DFT results

With MS2, we obtain for ClFH8N2 (space group F-43m) (remark: doubtful: the cell and its end members may not have kept one structure) an excess enthalpy over a mechanical mixture of P-43m H4NF and P-43m H4NCl of 41.84 meV per atom.